{"compound": "amorphous mixed oxide of indium, gallium and zinc in the atomic proportions 5:1:3", "system": "Zn atom (bonded to 5 O; 3.35 Å from the defect) at an O vacancy (charge 0; the missing O was bonded to 1 In, 1 Ga and 1 Zn; nearest metals Ga at 1.4 Å, Zn at 1.6 Å, In at 2.1 Å, Zn at 3.3 Å and Zn at 3.4 Å)", "method": "DFT-r2SCAN", "remark": "not checked against measurements; a learned potential made the glass; with the core hole its sign may differ", "initial-state zinc 1s core-electron binding energy minus its mean value in the film without defects [eV]": -0.13, "ΔEB(Zn 1s, initial state) with respect to the same site in the defect-free cell [eV]": -0.09}
{"compound": "thermal ALD of NiAl on Al-terminated NiAl(100) from Ni(tmeda)Cl2, then Al(CH3)3, then H2", "system": "doses: 10 Pa for 2 s then 100 Pa for 10 s then 100 Pa for 10 s, with 5 s purges, tmeda: tetramethylethylenediamine", "method": "a mean-field microkinetic model on RPBE//rev-vdW-DF2 (worse than guessing on published processes)", "remark": "this model missed its lab check; growth from the precursor alone may be false; the precursor already loosens a ligand as it lands; the model has no sink for the precursor's carbon, so any that stays limits growth; the precursor may be bound too weakly, as this method favours another spin; saturation is unsure, as dense layers rebuild the surface; growth, off the film's composition, with solid C favoured; the amount may depend on the film's assumed reach; the co-reactant alone keeps depositing its own metal", "net Al growth per cycle at 400 °C [atoms/nm²]": 39, "net Ni growth per cycle at 400 °C [atoms/nm²]": 23}
{"compound": "clean ZrN(100)", "system": "ordered monolayer of the phosphonic acid C18H39O3P (R-PO(OH)2 → RPO3H* + ½ H2, R = octadecyl), grafting density 3.82 molecules/nm², 2 per simulation cell", "method": "rev-vdW-DF2", "remark": "not checked against measurements", "per-molecule reaction energy ΔEr (from the uncoated surface and gaseous reactant, ΔEr < 0 favorable) [eV]": -5.32, "grafting energy per unit area from the vapour onto the ungrafted surface (negative = favourable) [eV/nm²]": -20.3, "work function of the bare surface [eV]": 2.72}
{"compound": "amorphous In-Ga-Zn oxide (In:Ga:Zn = 1:2:1)", "system": "O atom (bonded to 2 In and 1 Ga; 3.81 Å from the defect) at an O vacancy holding one H (charge -1; as H on metal; the missing O was bonded to 1 In and 2 Ga; nearest metals Ga at 1.9 Å, In at 2.0 Å, Ga at 2.5 Å, Zn at 2.7 Å and In at 3.1 Å)", "method": "HSE06 on r²SCAN geometries", "remark": "such values missed their lab check; a learned potential made the glass; metals trap two of the electrons, and in HSE06 such forms are almost never as stable as charge +1; includes a lasting rearrangement of the glass", "¹⁷O QCC (C_Q) [MHz]": 5.41}
{"compound": "Mg/Mo co-doped zinc-blende GaN (12.5% Mg and 4.17% Mo, as fractions of cation sites)", "system": "σ = 0, single SQS configuration, Ga40Mg6Mo2N48", "method": "r²SCAN+rVV10", "average Bader charge of Ga [e]": 1.64, "average Bader charge of Mg [e]": 1.69, "average Bader charge of Mo [e]": 2.24, "average Bader charge of N [e]": -1.67}
{"compound": "Ga-Zn-O in the amorphous phase (Ga:Zn at. ratio 5:1)", "system": "Ga atom (neighbours O at 1.83, 1.85 and 1.87 Å; H at 1.61 Å; nearest metal Ga at 3.09 Å; 1.61 Å from the defect) at an O vacancy holding one H (charge 0; as H on metal; the missing O was bonded to 3 Ga; nearest metals Ga at 2.0 Å, Ga at 2.0 Å, Ga at 2.1 Å, Ga at 3.2 Å and Ga at 3.4 Å)", "method": "LAK on r²SCAN geometries", "remark": "not checked against measurements; a learned potential made the glass; it may ionize in a larger cell; the isotropic part lacks core polarization; this form is never the stable one in HSE06", "⁶⁹Ga Fermi-contact hyperfine constant [MHz]": 246, "smallest-magnitude principal component of the ⁶⁹Ga HFC tensor [MHz]": 236, "⁶⁹Ga hyperfine tensor eigenvalue of second-largest magnitude [MHz]": 236, "principal value of A(⁶⁹Ga) with the largest magnitude [MHz]": 266}
{"compound": "reaction CH3OH* + Br* → CH3O* + HBr* on the W(110) surface", "method": "rev-vdW-DF2", "remark": "not checked against measurements", "reaction energy E_rxn, non-interacting separate adsorbates [eV]": 1.02}
{"compound": "Si(110), with one H on each top Si atom", "system": "etch step (*Si)(*SiH)2Si• + XeF2(g) → (*Si)(*SiH)2SiF + XeF(g) (the dangling bond taking F from XeF2), 1.25 nm² cell", "method": "transition-state theory on HSE06-D3(BJ)//r²SCAN+rVV10", "remark": "this method missed its lab check on barriers; a barrierless path may exist; semilocal DFT tends to lower or remove radicals' barriers", "log base 10 of the number of barrier crossings per second per open site from the gas at 250 °C and 1 Torr": 4.5, "log base 10 of the number of barrier crossings per second per open site from the gas at 600 °C and 1 Torr": 4.0, "log₁₀[k(25 °C)/s⁻¹] for reaction from the adsorbed complex": 11.1, "log₁₀[k(250 °C)/s⁻¹] for reaction from the adsorbed complex": 11.8, "log₁₀[k(600 °C)/s⁻¹] for reaction from the adsorbed complex": 12.2}